With transition-state theory on r2SCAN+rVV10, we obtain for one He atom on free-standing monolayer 1H-MoSe2 with one Se vacancy in the upper face (remark: not checked against measurements; rough, by a factor of ten or more; no tunnelling) a log10 of the rate of crossing the barrier through the sheet in s⁻¹ (per opening, from the gas at 1 bar, 25 °C) of -71.7, a log10 of the prefactor for crossing the barrier through the sheet in s⁻¹ (per opening, from the gas at 1 bar, 25 °C) of 5.8, a log10 of the rate of crossing the barrier through the sheet in s⁻¹ (per opening, from the gas at 1 bar, 400 °C) of -28.0 and a log10 of the prefactor for crossing the barrier through the sheet in s⁻¹ (per opening, from the gas at 1 bar, 400 °C) of 6.3.